Task: estimate the rev-vdW-DF2 result for SiI$_{2}$* on Si-terminated TaSi$_{2}$(10-12) precovered with 15.7 Si*/nm² (1.53 nm² of surface per periodic cell) (remark: this method missed its lab check on clean surfaces; the surface itself rearranges; the layer rearranges into a lower form than its reference; the layer is metastable).
Answer: adsorption energy (negative values indicate binding) -2.46 eV

Q: What does transition-state theory on r2SCAN+rVV10 with PBEsol's prefactor give for an isolated Co adatom at the A step of stepped Rh(111) (square microfacet) (remark: this method missed its lab check on barriers; the slab's magnetism may be an artefact; the prefactor is assumed, and may be tenfold off)?
A: The frequency per pathway of exchange descent at the step edge at 25 °C is 420000 s⁻¹, the frequency per pathway of exchange descent at the step edge at 100 °C is 1e+07 s⁻¹, the frequency per pathway of exchange descent at the step edge at 250 °C is 3.8e+08 s⁻¹ and the frequency per pathway of exchange descent at the step edge at 400 °C is 2.9e+09 s⁻¹.

Task: estimate the rev-vdW-DF2//r2SCAN+rVV10 result for the reaction OH* + AcOH → OAc* + H2O (surface group's replacement) on bixbyite In$_{2}$O$_{3}$(111) with a bridging hydroxyl coverage of 3.4 OH/nm² (cell cross-section 1.78 nm² parallel to the surface) (remark: not checked against measurements; the product isn't quite the equation's).
Answer: reaction energy from separated reactants to separated products -0.67 eV, E$_{rxn}$ with the gaseous product still adsorbed, relative to the separated reactants -1.27 eV and product desorption energy 0.60 eV

Task: estimate the RPBE + harmonic transition-state theory on rescaled rev-vdW-DF2 geometries and vibrations result for F diffusion into the stepped Ir(211) surface (F coverage 9.6 nm⁻² (7 per cell), least strongly bound atom, lowest-energy subsurface site at depth ≤ 2.15 Å → lowest-energy site at depth 2.15–4.3 Å, others stay on the surface) (remark: not checked against measurements; metastable, as a structure with a displaced host atom lies over 1 eV lower; a lower minimum on the outer side makes the barrier from there higher; the saddle leads to a state with a displaced host atom).
Answer: log₁₀ k (T = 200 °C, k in s⁻¹) 5.7, log₁₀ k (T = 300 °C, k in s⁻¹) 7.0 and log₁₀ k (T = 400 °C, k in s⁻¹) 8.0

Q: What does rev-vdW-DF2 give for the CH$_{3}$CCHC(CH$_{3}$)O* → CH$_{3}$CCHCCH$_{3}$* + O* step on the (101) face of Al/Cu-terminated θ-CuAl$_{2}$ (remark: not checked against measurements; the surface itself rearranges)?
A: The ΔE of reaction with adsorbates at infinite separation is -0.97 eV.

Task: estimate the HSE06 (partly with r2SCAN force constants) + T-matrix and Boltzmann transport result for S on Ge's site in diamond-cubic Ge [Fd-3m] (charge +2, no free-carrier scattering, 1e20 defects/cm³) (remark: the same calculation in r2SCAN missed its lab check on dopants that give free carriers; from a small supercell, whose images affect the defect strongly).
Answer: ⟨τ$_{ph}$-def⁻¹⟩ at 0.5 THz (IFC perturbation only) 0.020 ns⁻¹, ⟨τ$_{ph}$-def⁻¹⟩ at 1 THz (IFC perturbation only) 0.33 ns⁻¹, ⟨τ$_{ph}$-def⁻¹⟩ at 1.5 THz (IFC perturbation only) 1.9 ns⁻¹, ⟨τ$_{ph}$-def⁻¹⟩ at 2 THz (IFC perturbation only) 14 ns⁻¹, ⟨τ$_{ph}$-def⁻¹⟩ at 3 THz (IFC perturbation only) 26 ns⁻¹ and ⟨τ$_{ph}$-def⁻¹⟩ at 4 THz (IFC perturbation only) 34 ns⁻¹

Q: What does DD-r2SCAN give for the B$_{Si}$-Ga$_{Si}$ complex in Si (N↑ − N↓ equivalent to 0 μB at q = 0 and 1 μB at q = -1) (remark: the spin is unsure; such values missed their lab check)?
A: The vertical emission energy for radiative electron capture at charge state 0 is 0.60 eV and the vertical valence-band-to-defect transition energy, initial charge 0 is 0.55 eV.

Task: estimate the HISS result for the O-site F dopant in low-density a-InGaZnO$_{4}$ (5.24 g/cc) (O site originally coordinated by Ga (1.82 Å), Zn (1.90 Å) and In (2.11 Å)) (remark: a learned potential made the glass; not checked against measurements; one site in one model).
Answer: Fermi level, counted upwards from the conduction band minimum, at which the ion takes two electrons and parts into a neutral O vacancy and a distant ion (charge +1) -0.14 eV

Task: estimate the r2SCAN with half a core hole result for an O atom (neighbours Ga at 1.99 Å (which has 5 O), In at 2.09 Å (4 O), In at 2.15 Å (5 O), In at 2.65 Å (6 O)) in amorphous oxide of In and Ga in the atomic ratio 2:1 (defect-free cell from quench 4, reconstructed into a lower-energy geometry, 1 eV spectral smearing, energy scale anchored to the experimental peak of ZnO) (remark: such values missed their lab check; a learned potential made the glass).
Answer: leading-edge position of the O K-edge XAS at σ$_{abs}$ = 0.25 Mb 530.75 eV, center of gravity of the O K-edge absorption from 528 to 548 eV 538.48 eV, O K-edge XAS peak position (1st of 3 peaks) 532.4 eV, position of the 2nd of 3 oxygen K-edge absorption peaks 534.9 eV and O K-edge XAS peak energy E$_{peak}$ (3rd of 3) 540.1 eV

Q: What does ωB97M-V/SMD//B3LYP-D4 with no outer waters give for [Ce(C$_{2}$H$_{4}$O$_{7}$P$_{2}$)(H$_{2}$O)$_{4}$]− in water (roughly pentagonal bipyramidal, doublet, ligand bound by 3 phosphoryl O, protonated at alcohol O; ligand, in any protonation state: 1-hydroxyethane-1,1-diphosphonate)?
A: The lowest Wiberg bond order from Ce to the ligand's phosphoryl O is 0.35, the max Ce–O(phosphoryl, ligand) WBI is 0.58, the lowest Ce–OH2 Wiberg bond index is 0.26 and the largest Ce–water Wiberg bond order is 0.30.

Q: What does harmonic transition-state theory on RPBE//rev-vdW-DF2 give for SiCl$_{4}$* ⟶ SiCl$_{3}$* + Cl* on a 9.0 nm⁻² Cl-precovered, Si-terminated CoSi$_{2}$(111) surface (1.12 nm² of surface per periodic cell) (remark: the surface itself rearranges; the barrier may be too high, as the path starts above the reactants' lowest state; the saddle has no imaginary mode on a rigid slab; the layer rearranges into a higher form than its reference, and a lower one may exist; may include a further rebuilding of the surface; the saddle is mainly another motion than the bond's breaking; may be too fast, as any rise to the separated fragments isn't counted; the reactant is unbound in this method, so this means little)?
A: The log10 of the forward rate coefficient in s⁻¹ at 200 °C is -33.8, the log10 of the forward rate coefficient in s⁻¹ at 300 °C is -25.8 and the log10 of the forward rate coefficient in s⁻¹ at 400 °C is -20.2.

Task: estimate the PW6B95-D3(BJ)//ωB97X-D3(BJ) result for the gas-phase silylation Ir(hfac)(CO)2 + Si2H6 → Ir(SiH3)(CO)2 + SiH3OC(CF3)(CHC(CF3)(O)) (hfac: hexafluoroacetylacetonate) (remark: not checked against measurements).
Answer: H(TS) − ΣH(isolated starting reactants) at 298 K for step 1 of 2 on the singlet path 71.8 kJ/mol

Q: What does ωB97M-V/SMD//B3LYP-D4 give for the first TS of aqueous water attack cleaving the Si-N bond of the silicon nitride model cluster SiF$_{3}$-NHSiH$_{3}$ (1 further explicit water, in pure water, associative path; at this point: Si-O forms)?
A: The Wiberg bond index (WBI) for the Si-N bond to the departing group is 0.87, the q$_{IAO}$(central Si) is 2.06 e, the leaving-nitrogen IAO charge is -1.22 e and the WBI of the forming Si–O bond is 0.05.

Task: estimate the PBEsol on HSE06 geometries result for the Mg$_{B}$-V$_{N}$ complex in cubic BN (charge -1, spin 1/2, about Cs symmetry, nucleus: Mg with 3 N at 1.93 to 1.95 Å, part of the defect, 2.28 Å from the atom with the most spin).
Answer: ²⁵Mg nuclear quadrupole coupling constant -10.9 MHz and Voronoi atomic spin population ρ 0.082 electrons

Q: What does RPBE on rescaled r2SCAN geometries give for the O$_{i}$ defect in HfB$_{2}$ [P6/mmm, hexagonal] (at 1 bar O$_{2}$, assuming no compound formation) (remark: not checked against measurements)?
A: The log10 of the oxygen solubility (atoms per host atom) at 100 °C is -36.5, the log10 of the oxygen solubility (atoms per host atom) at 400 °C is -22.5 and the log10 of the oxygen solubility (atoms per host atom) at 800 °C is -16.0.

Q: What does HSE06 give for Al on Si's site next to C on Si's site in 3C-SiC [F-43m] (3C polytype, charge 0, spin 1/2, about Cs symmetry, nucleus: Si with 4 C at 1.88 to 1.93 Å, 3.31 Å from the atom with the most spin, mean of 2 alike)?
A: The Voronoi atomic spin population ρ is -0.001 electrons, the atomic s spin population ρ$_{s}$ (PAW sphere) is -0.001 electrons, the site-projected net spin of p character (PAW sphere) is -0.002 electrons and the d-projected spin magnetization within the atom's PAW sphere is 0.001 electrons.